First-principles data

tetragonal Ga4Pt3CoY2 (P-4m2, tetragonal)
functional: r2SCAN meta-GGA
net magnetic moment μ: 0.00 Bohr magnetons per atom

tetragonal Ir3CoY2P4 (P-4m2, tetragonal)
functional: r2SCAN meta-GGA
normalized volume derivative of the magnetic moment, (V/M)(dM/dV): 2.14
bulk modulus of elasticity: 182 GPa

orthorhombic Ba2OS (Pmn21, orthorhombic)
functional: r²SCAN+rVV10
ratio of bulk to shear moduli (K/G): 2.22
longitudinal wave velocity: 4.14 km s⁻¹
transverse sound velocity: 2.20 km s⁻¹
vm: 2.45 km s⁻¹
T_Debye: 244 K
glass limit of κ_lat: 0.53 W m⁻¹ K⁻¹

orthorhombic Pt2Ba3Sb3 (Cmcm, orthorhombic)
functional: r²SCAN+rVV10
elastic constant C44: 29.9 GPa
elastic constant C55: 32.4 GPa
elastic constant C66: 16.8 GPa

orthorhombic InAgTeS4 (Imma, orthorhombic)
functional: r2SCAN meta-GGA
centroid of the occupied Te 5s PDOS (E_VBM = 0): -11.07 eV
Te 5p PDOS per atom integrated over occupied states: 3.0
S 3p PDOS per atom integrated over occupied states: 4.7
centroid of the occupied S 3p PDOS (E_VBM = 0): -2.70 eV

adolfpateraite (KUO2(SO4)(OH)·H2O)
functional: r2SCAN meta-GGA
zz component of the K electric-field-gradient tensor in its principal axis system: 0.92 ×10²¹ V/m²
(Vxx − Vyy)/Vzz at the K site: 0.99
unsigned quadrupole coupling constant (QCC) of K: 1.34 MHz
highest zero-field quadrupole resonance frequency of the K nuclei: 0.771 MHz
zz component of the U electric-field-gradient tensor in its principal axis system: 99.3 ×10²¹ V/m²
(Vxx − Vyy)/Vzz at the U site: 0.38

monoclinic MnNa2I2Cl2 (C2/m, monoclinic)
functional: r²SCAN+U+rVV10 shifted to the HSE06 gap
refractive index at 46° from [001] at a wavelength of 589 nm: 1.83
589 nm refractive index along an indicatrix axis inclined at 24° to a: 1.91
index of refraction along b at a wavelength of 589 nm: 1.93

orthorhombic IrRuCoV (Pmmm, orthorhombic)
functional: r2SCAN meta-GGA
normalized volume derivative of the magnetic moment, (V/M)(dM/dV): 4.31
bulk modulus of elasticity: 270 GPa